First-principles data

Crystal  Space group  experiment  Functional  Remark  Result
LaY$_2$ScIn$_4$  R-3m  -  vdW-DF3-opt1  -  density of states within about 0.2 eV of the Fermi level 0.680 states/eV per atom
Ba$_2$MgAu  P4/mmm  -  PET-OMat-S (machine-learned potential)  without LO-TO splitting  highest zone-center phonon 142 cm-1
Tl2VCl5F  I4mm  -  DFT-r2SCAN  -  volume 25.2 Å³/atom
InSn  I41/amd  InSn (phase not stated): band gap = 0 eV (a metal, no gap)  DFT-HSE06  -  computed band gap 0.00 eV